First-principles data

Q: What does DFT-PBEsol give for ordered Cd0.75Hg0.25S0.75Se0.25 in P4/mmm, tetragonal?
A: The density of electronic states g(E) within roughly 0.2 eV on either side of the Fermi level is 0.165 states/eV per atom, the GH is 33.09 GPa, the Hill-averaged Young's modulus is 87.33 GPa, the c11 is 129.8 GPa, the c12 is 53.50 GPa and the c13 is 53.76 GPa.

Task: estimate the M06-SX result for Na3N in Pm-3m, cubic.
Answer: density of electronic states g(E) within roughly 0.2 eV on either side of the Fermi level 0.625 states/eV per atom and Fermi-surface average of vF 1.022 10⁵ m/s

Q: What does DFT-PBEsol give for Mo5Cr in C2/m, monoclinic (+0.5% uniaxial strain along [010])?
A: The density of electronic states g(E) within roughly 0.2 eV on either side of the Fermi level is 0.655 states/eV per atom, the strain energy is 0.445 meV per atom and the axial stress under uniaxial loading (tensile positive) is 2.004 GPa.

Q: What does AM05 give for VRuCoNi in Pmmm, orthorhombic (on the lattice of VRuCoPt)?
A: The density of electronic states g(E) within roughly 0.2 eV on either side of the Fermi level is 1.043 states/eV per atom, the Fermi-surface average of vF is 2.543 10⁵ m/s, the spin polarization around the Fermi energy is -14.98 % and the largest on-site spin moment is 1.060 μB.

Q: What does MGGAC give for ordered BaIn2.5Al1.5 in P-4m2, tetragonal (+1.5% biaxial strain in the (001) plane) (remark: doubtful)?
A: The density of electronic states g(E) within roughly 0.2 eV on either side of the Fermi level is 0.266 states/eV per atom.

Q: What does DFT (r2SCAN) give for Pb2CGe in R3m, rhombohedral (+1.5% uniaxial strain along [0001], other dimensions held)?
A: The density of electronic states g(E) within roughly 0.2 eV on either side of the Fermi level is 0.243 states/eV per atom, the Fermi-surface average of vF is 5.803 10⁵ m/s, the strain energy is 1.834 meV per atom and the axial stress under uniaxial loading (tensile positive) is 1.536 GPa.

Q: What does DFT (LDA) give for ordered Hf0.5Zr0.5ZnGa2 in I4/mmm, tetragonal (-0.5% biaxial strain in the (110) plane)?
A: The density of electronic states g(E) within roughly 0.2 eV on either side of the Fermi level is 0.278 states/eV per atom.

Q: What does DFT (r2SCAN) give for SrAg3 in R-3m, rhombohedral?
A: The density of electronic states g(E) within roughly 0.2 eV on either side of the Fermi level is 0.337 states/eV per atom and the Fermi-surface average of vF is 8.721 10⁵ m/s.

Q: What does SCAN give for BaIr in Cmcm, orthorhombic?
A: The density of electronic states g(E) within roughly 0.2 eV on either side of the Fermi level is 0.561 states/eV per atom.

Task: estimate the N12 result for Co3CuInSb in P3m1, trigonal.
Answer: density of electronic states g(E) within roughly 0.2 eV on either side of the Fermi level 0.734 states/eV per atom, spin polarization around the Fermi energy 20.06 % and largest on-site spin moment 0.379 μB

Q: What does GFN1-xTB (tight binding) give for 1T-NbSe2?
A: The density of electronic states g(E) within roughly 0.2 eV on either side of the Fermi level is 1.208 states/eV per atom and the Fermi-surface average of vF is 2.062 10⁵ m/s.

Q: What does r2SCAN+D3(BJ) give for CuCN2 in R-3m, rhombohedral (-1.5% uniaxial strain along [0001])?
A: The density of electronic states g(E) within roughly 0.2 eV on either side of the Fermi level is 0.474 states/eV per atom and the Fermi-surface average of vF is 3.995 10⁵ m/s.